Simulation summary

The (100) surface of IrAgGe2 [Pmn21] (3.7 Å film) was studied in r²SCAN, where its E_vac − EF equals 4.99 eV.
A (10-10)-oriented surface of CoPdSn2 [#164] (6.8-Å-thick slab) was studied in r²SCAN, where its E_vac − EF equals 4.19 eV.
Within WC, a slab model of the (110) surface of TaMn (around 13 angstroms thick, outermost manganese swapped out for ruthenium) is found to have an E_vac − EF of 4.86 eV.
Within SG4, the (10-11) surface of V7W6 [R-3m] (8.4 Å film) is found to have an E_vac − EF of 4.23 eV.
A sheet of V2Te3 was studied in BEEF-vdW, where its E_vac − EF equals 4.83 eV.
Within WC, a (010)-oriented surface of Mg2TaN3 [#12] (4.6-Å-thick slab) is found to have an E_vac − EF of 4.75 eV.
Within HSEsol, the (100) surface of Y3AsS2 [Immm] (3.9 Å film) is found to have an E_vac − EF of 2.71 eV.
Within HSE12s, a (110) film of LaYAgCu (about 8 Å thick, with Cd for the outermost Ag) is found to have an E_vac − EF of 3.31 eV.
A (100)-oriented surface of Sr2CoPtO6 [#87] (10.5-Å-thick slab) was studied in LDA, where its E_vac − EF equals 5.29 eV.
Within r²SCAN, a slab model of the (110) surface of Sr2CaMg3 (about 9 Å thick, orientation given in the ordered crystal's axes, with sodium in place of the outermost calcium) is found to have an E_vac − EF of 2.89 eV.
A (10-10)-oriented surface of Y4Ag2ZnAl [#166] (5.8-Å-thick slab) was studied in HISS, where its E_vac − EF equals 3.41 eV.
Within PBEsol, a (001) film of Ag4Cu (about 9 Å thick ({111} on the underlying cubic axes), with Li for the outermost Ag) is found to have an E_vac − EF of 3.60 eV.
The (100) surface of BaZnIn3 [I4mm] (7.1 Å film) was studied in PBEsol+D3(BJ), where its E_vac − EF equals 3.59 eV.
Within HISS, a (010)-oriented surface of Sc2RuGeSi [#12] (6.1-Å-thick slab) is found to have an E_vac − EF of 4.08 eV.
A (11-20)-oriented surface of In5Te2Se2S [#160] (6.2-Å-thick slab) was studied in r²SCAN, where its E_vac − EF equals 4.71 eV.
Within HSE06, the (110) surface of Pd8Si2S [C2/m] (11.5 Å film) is found to have an E_vac − EF of 4.56 eV.
A (110)-oriented surface of Ni5As [#12] (4.1-Å-thick slab) was studied in r²SCAN, where its E_vac − EF equals 4.92 eV.
Within r²SCAN, a (110)-oriented surface of CoGaGe [#216] (9.8-Å-thick slab) is found to have an E_vac − EF of 4.72 eV.
A (001) film of VPd (about 12 Å thick) was studied in LDA, where its E_vac − EF equals 5.15 eV.
Within PBEsol+D3(BJ), the (11-20) surface of InAuSb2 [P3m1] (8.6 Å film) is found to have an E_vac − EF of 4.24 eV.
Within PBEsol, the (110) surface of YZrCo2 [P4/mmm] (6.8 Å film) is found to have an E_vac − EF of 3.70 eV.
Within r2SCAN+SOC, the (11-20) surface of Ti2TaNbC3 [R3m] (6.2 Å film) is found to have an E_vac − EF of 3.50 eV.
Within r²SCAN, a (001)-oriented surface of Au4Al [#87] (9.5-Å-thick slab) is found to have an E_vac − EF of 4.47 eV.
Within PBEsol, a (100)-oriented surface of Ir3Zn [#44] (8.2-Å-thick slab) is found to have an E_vac − EF of 4.89 eV.
A (001)-oriented surface of ordered SnAs0.8P0.2 [#139] (14.2-Å-thick slab) was studied in r²SCAN (remark: doubtful), where its E_vac − EF equals 4.24 eV.
A (110)-oriented surface of Nb2RhCo [#123] (7.9-Å-thick slab) was studied in PBEsol, where its E_vac − EF equals 4.30 eV.
Within HSE06, the (100) surface of LaAuN [P4/nmm] (5.5 Å film) is found to have an E_vac − EF of 2.95 eV.
A (11-20)-oriented surface of U2PN2 [#164] (7.5-Å-thick slab) was studied in TASK (remark: doubtful), where its E_vac − EF equals 2.45 eV.
Within LDA, a (11-20)-oriented surface of Zr2In [#194] (10.0-Å-thick slab) is found to have an E_vac − EF of 4.31 eV.
Within HSE03, the (100) surface of Hf2TiCrN4 [I-4m2] (8.8 Å film) is found to have an E_vac − EF of 2.36 eV.
The (110) surface of Sc5RuPd4 [P4/mmm] (6.9 Å film) was studied in r2SCAN+SOC, where its E_vac − EF equals 3.81 eV.
Within HSE06, a (110)-oriented surface of Sc4NiCu3 [#123] (11.2-Å-thick slab) is found to have an E_vac − EF of 3.48 eV.